Calculated properties

According to r2SCAN, hexagonal Co2Ge (P63/mmc) has a volume of 11 Å³ per atom.